Calculated properties

Task: estimate the r²SCAN+rVV10 result for monoclinic ZrSc2Fe3Pt6 (C2/m) (remark: doubtful: it includes the strain energy of another functional's geometry).
Answer: energy of mixing from ScFePt2 and ZrFePt2 in the P4/mmm structure -10.14 meV/atom